Q: What does rVV10 give for Pb2Sc2STe4 [R3m]?
A: The incompressibility is 30 GPa.

Task: estimate the PET-OMAD-S (machine-learned potential) result for SrCd₂Al₃ [P6/mmm].
Answer: incompressibility 54 GPa

Q: What does EAM (force field) give for TaNiCu4 [F-43m]?
A: The incompressibility is 136 GPa.

Task: estimate the HISS result for LaTiIr2Ga [I-4m2].
Answer: incompressibility 151 GPa

Q: What does DFT-PBEsol give for LiTiCu₄ [F4̄3m]?
A: The incompressibility is 124 GPa.

Q: What does DFT-r2SCAN give for In₂Ga₂P₃Sb [Cmm2]?
A: The incompressibility is 67 GPa.

Task: estimate the MACE-MPA-0 (machine-learned potential) result for magnesium boron nitride (Mg₃BN₃) [P4/mmm].
Answer: incompressibility 92 GPa

Q: What does DFT-PBEsol give for In2Ga2AlSb5 [I-4m2]?
A: The incompressibility is 48 GPa.

Q: What does DFT-PBEsol give for Re₂FeSn₃ [Cmmm]?
A: The incompressibility is 157 GPa.

Q: What does PET-MAD-S 1.6+D3(BJ) (machine-learned potential) give for Al₄Se₃S₃ [Cm]?
A: The incompressibility is 41 GPa.

Task: estimate the DFT-PBEsol result for BaCaAuSb [F4̄3m].
Answer: incompressibility 43 GPa

Q: What does vdW-DF-cx give for NaAsTe₂ [R3̄m]?
A: The incompressibility is 30 GPa.

Q: What does DFT-PBEsol give for In₆As₂Se₃S [C2]?
A: The incompressibility is 66 GPa.

Q: What does DFT-PBEsol give for HfPtZn₂ [Fm3̄m]?
A: The incompressibility is 169 GPa.

Q: What does SevenNet-0 (machine-learned potential) give for SrAu₂Sn [R3̄m]?
A: The incompressibility is 54 GPa.

Q: What does DFT-PBEsol give for TiNbVN₃ [Cm]?
A: The incompressibility is 318 GPa.

Q: What does DFT-PBEsol give for BaRhAu2 [R-3m]?
A: The incompressibility is 67 GPa.

Task: estimate the DFT (LDA) result for Sr2ScSbO6 [Fm-3m].
Answer: incompressibility 171 GPa

Q: What does DFT-PBEsol give for La3ScS4 [Cmmm]?
A: The incompressibility is 92 GPa.

Task: estimate the DFT-PBEsol result for YMn2Pb2 [I4/mmm] (remark: not the ground state).
Answer: incompressibility 70 GPa

Q: What does MACE-MPA-0 (machine-learned potential) give for Na₂AgAuTe₂ [P6̄m2]?
A: The incompressibility is 30 GPa.

Task: estimate the WC result for LaZn₂Al₂ [P4/mmm].
Answer: incompressibility 86 GPa

Task: estimate the DFT-PBEsol result for LiTiPtGa [F4̄3m].
Answer: incompressibility 150 GPa

Task: estimate the DFT-PBEsol result for CoWN2 [P63mc] (remark: not the ground state).
Answer: incompressibility 260 GPa

Q: What does PET-OMat-S (machine-learned potential) give for NbZn3Pt4 [I4/mmm]?
A: The incompressibility is 183 GPa.

Task: estimate the DFT-PBEsol result for Ba₃CaTe₄ [Cmmm].
Answer: incompressibility 34 GPa

Q: What does DFT-PBEsol give for LaLuV2O8 [I-4m2]?
A: The incompressibility is 128 GPa.

Task: estimate the DFT-PBEsol result for AgZn₂AlTe₄ [I4̄2m].
Answer: incompressibility 50 GPa

Q: What does SevenNet-l3i5 (machine-learned potential) give for RbCs₂As [Fm3̄m]?
A: The incompressibility is 10 GPa.

Task: estimate the PET-OMat-S (machine-learned potential) result for SrAlGaS₂Se₂ [Ama2].
Answer: incompressibility 32 GPa

Task: estimate the DFT-r2SCAN result for InB₃P₂As₂ [Amm2].
Answer: incompressibility 106 GPa

Task: estimate the PET-MAD-S 1.6 (machine-learned potential) result for Mo₃WSe₁₂ [P1̄].
Answer: incompressibility 62 GPa